DFT results

In₄YLa₃S₁₂ (Pm) by PBEsol => calculated minimum direct band gap 1.568 eV
VTi3C4 (I4/mmm) by r2SCAN => E_f -0.93 eV/atom